Simulation summary

According to vdW-DF-cx, a (110)-oriented Ca2Au3Al4Si2 surface (Cmmm) (12.2 Å film) has a work function of 3.81 eV.
At the HSE06 level, a (110)-oriented Ba2Ir3O8 surface (C2/m) (16.7 Å film) shows a work function of 3.58 eV.
At the vdW-DF3-opt2 level, the (110) surface of Sc3Ru2Ni (P4/mmm) (6.7 Å film) shows a work function of 4.34 eV.
At the PBEsol level, the (100) surface of TbZrSb (I4/mmm) (4.2 Å film) shows a work function of 3.42 eV.
According to r²SCAN+rVV10, a (110)-oriented V3CoNi2 surface (P4/mmm) (3.5 Å film) has a work function of 4.41 eV.
At the r2SCAN level, a (100)-oriented Sr2Pt4Si3 surface (I-4m2) (4.1 Å film) shows a work function of 3.70 eV.
According to rev-vdW-DF2, a (10-10)-oriented NbW2 surface (P-3m1) (11.7 Å film) has a work function of 4.42 eV.
According to PBEsol, a (101)-oriented Hf4CoP surface (P4/mcc) (4.0 Å film) has a work function of 3.83 eV.